Calculated properties

LAK gives neutral antisite phosphorus on the arsenic sublattice in a sheet of AsP5 (supercell of 30 atoms) (remark: doubtful) a CBM depth below vacuum of 4.00 eV.
PBEsol gives SbVZr (I4/mmm, no. 139) an average DOS within approximately ±0.2 eV of the Fermi level of 0.630 states/eV per atom, a Voigt–Reuss–Hill shear modulus of 50.75 GPa, an E_VRH of 135.6 GPa, a single-crystal elastic constant C11 of 166.1 GPa, a single-crystal elastic constant C12 of 117.9 GPa and a single-crystal elastic constant C13 of 112.0 GPa.
PET-OMat-S (machine-learned potential) predicts that Ga substituting for Si (site 2 of 2) in BaSi2 (R-3m) (1 in 16) has a ΔE_sub of -0.20 eV.
r2SCAN gives tin incorporated on the copper sublattice (site 2 of 2) in permingeatite (Cu3SbSe4) (on 1 of 12 sublattice sites) an average DOS within approximately ±0.4 eV of the Fermi level of 0.390 states/eV per atom.
rVV10 gives a freestanding sheet of Hf3PtSe8 (C2/m, no. 12) (2-layer) an ionization potential (IP) of 5.48 eV.
LDA predicts that the (010) face of AuCsPRb (Ama2, no. 40) (19.0 Å slab) (remark: doubtful: the gap is so narrow that the bands may be crossed or inverted) has a computed band gap of 0.11 eV.
SevenNet-0 (machine-learned potential) predicts that the (100) face of PdSi2Zr2 (Immm, no. 71) (3.8 Å slab) has a surface formation energy of 2.00 J/m2.
PBEsol predicts that the (010) surface of LaY3S6 (P21/m) (7.9 Å film) has a surface formation energy of 0.85 J/m2.
r²SCAN+rVV10 gives As substituting for Al in MnAl (Pm-3m) (1 in 16) an average DOS within approximately ±0.4 eV of the Fermi level of 0.544 states/eV per atom, a spin polarisation in the vicinity of the Fermi level of -41.63 % and a maximum site-projected spin moment of 3.344 μB.
r²SCAN+SOC gives a neutral Mg vacancy (10-fold site) in Mg6AuBi2 (P-62m) (27-atom cell) an average DOS within approximately ±0.4 eV of the Fermi level of 0.323 states/eV per atom.
HSE06 predicts that the (001) face of Cu4InPd7 (P-1, no. 2) (19.8 Å slab) has an average DOS within approximately ±0.2 eV of the Fermi level of 0.250 states/eV per atom.
PET-MAD-S 1.6 (machine-learned potential) predicts that the (100) face of AlBaSnZn2 (I4mm, no. 107) (9.2 Å slab) has a surface formation energy of 0.78 J/m2.
r2SCAN gives Ga5MoSc2 (I4mm, no. 107) an average DOS within approximately ±0.2 eV of the Fermi level of 0.412 states/eV per atom.
HSE06 gives pyrochlore La2O7Zr2 a computed largest eigenvalue gap in the neighborhood of the Fermi level of 5.661 eV and a computed energy separation between the highest filled and lowest empty states of 5.661 eV.
PBEsol predicts that a (10-10) film of Ag2CrO2 (about 10 Å thick, with Cu for the outermost Ag) has a workfunction of 4.42 eV.
PET-MAD-S 1.6 (machine-learned potential) gives RbCuFCl2 (I4/mcm) an E_form of -1.64 eV per atom.
mBEEF predicts that a sheet of NbSn2S6 (P-31m) (2 layers) (remark: doubtful: the cells may differ in a second way, such as a distortion that only some of them made, so their differences needn't come from the stated change) has a workfunction of 6.20 eV.
PBEsol predicts that a neutral phosphorus vacancy defect (site 2 of 4) in Al4GaP4Sb (Cm, no. 8) (30 atoms per supercell, pure elements as reference) has a defect formation energy of 3.37 eV.
r2SCAN gives Sn substituting for Al in La6AlBi (P4/mmm) (1 in 4) an average DOS within approximately ±0.4 eV of the Fermi level of 1.180 states/eV per atom.
LDA predicts that a neutral Co vacancy in LaCo2B2 (I4/mmm) (25-atom cell, from the pure elements) (remark: doubtful: it includes the strain energy of another functional's geometry) has a defect formation energy of 3.48 eV.
PBEsol predicts that the (10-10) face of ZrNiAl-type AlGdPd (18.5 Å slab) has a surface formation energy of 1.45 J/m2.
HSE06 predicts that the (110) face of AlCr (Imma, no. 74) (3.7 Å slab) has a computed band gap of 0.00 eV.
As measured, undoped CdGeAs2 (I-42d) has a band gap of 0.53 eV. HSE06 predicts that Mg substituting for Ge in chalcopyrite CdGeAs2 (I-42d) (10% Mg) has a computed largest eigenvalue gap in the neighborhood of the Fermi level of 0.322 eV and a maximum site-projected spin moment of 0.090 μB.
r2SCAN predicts that a freestanding sheet of CGeInV has an average DOS within approximately ±0.4 eV of the Fermi level of 0.513 states/eV per atom.